HSE06 gives Y4Zr3O12 (space group P1) a formation energy from the elements of -3.67 eV atom⁻¹.